Calculations on TiTa3O8 (space group P2/m) with rVV10 yield an electronic density of states near the Fermi level (within about 0.4 eV) of 0.476 states/eV per atom, a DOS spin polarization near EF of 18.89 % and a maximum spin magnetic moment on a single atom of 0.374 Bohr magnetons.